{"compound": "SrAl2S4", "space_group": "I422", "method": "EV93", "mean electronic relative permittivity": 4.228, "long-wavelength refractive index (mean over directions)": 2.056, "birefringence (extraordinary less ordinary index)": 0.118}